Ti2Ir2In (P4/mbm), neutral Ti-on-In antisite, 30-atom cell, from the pure elements / PET-OMat-S (machine-learned potential) / E_f -0.10 eV
Sc4SbTe3 (Cmmm), neutral vacant Sb site (Va(Sb)), 32-site supercell, all Δμ = 0 relative to the elemental phases / DFT (LDA) (remark: doubtful: it includes the strain energy of another functional's geometry) / E_f 3.56 eV
TaNbMo2C2 (tantalum niobium molybdenum carbide) (P3m1), neutral vacant C site (Va(C)) (next to 3 Mo and 3 Ta), 24-site supercell, all Δμ = 0 relative to the elemental phases / DFT (PBEsol) / E_f 2.55 eV
W3MoS2Se6 (P-6m2), neutral Mo interstitial, 36-atom cell, from the pure elements / hybrid DFT (HSE06) (remark: doubtful: it includes the strain energy of another functional's geometry) / E_f 3.23 eV
In2Al3P2As3 (C2), neutral As on the Al site (As(Al)) (site 2 of 2), 30-site supercell, all Δμ = 0 relative to the elemental phases / DFT (r2SCAN) / E_f 2.83 eV
Sr2Bi2O5 (strontium bismuth oxide) (P21/c), neutral vacant O site (Va(O)) (site 2 of 3), 36-site supercell, all Δμ = 0 relative to the elemental phases / r²SCAN+D3(BJ) (remark: doubtful: it includes the strain energy of another functional's geometry) / E_f 3.74 eV
Y4Sc3InN8 (yttrium scandium indium nitride) (P2/m), neutral vacant Sc site (Va(Sc)) (site 1 of 2), 32-site supercell, all Δμ = 0 relative to the elemental phases / vdW-DF-cx (remark: doubtful: it includes the strain energy of another functional's geometry) / E_f 10.12 eV
NbW2MoCo8 intermetallic (P3m1), neutral Mo on the W site (Mo(W)) (next to 12 Co, 1 Mo and 3 W), 36-site supercell, all Δμ = 0 relative to the elemental phases / rev-vdW-DF2 (remark: doubtful: it includes the strain energy of another functional's geometry) / E_f 0.03 eV
MgLaCu2Si2 (magnesium lanthanum copper silicide) (C2/m), neutral vacant Mg site (Va(Mg)), 24-site supercell, all Δμ = 0 relative to the elemental phases / hybrid DFT (HSE06) (remark: doubtful: it includes the strain energy of another functional's geometry) / E_f 2.15 eV
Ge7S2Se2Te3 (Cm), neutral Ge interstitial (Ge(i)), 56-site supercell, all Δμ = 0 relative to the elemental phases / hybrid DFT (HSE06) (remark: doubtful: it includes the strain energy of another functional's geometry) / E_f 2.46 eV
PtAu4 intermetallic (I4/m), neutral vacant Au site (Va(Au)), in the platinum-rich limit, using a cell of 30 atoms / OFR2 (remark: doubtful: it includes the strain energy of another functional's geometry) / E_f 0.92 eV
LaInOSe2 (Aem2), neutral vacant Se site (Va(Se)) (next to 1 In), 30-site supercell, all Δμ = 0 relative to the elemental phases / hybrid DFT (HSE06) (remark: doubtful: it includes the strain energy of another functional's geometry) / E_f 1.57 eV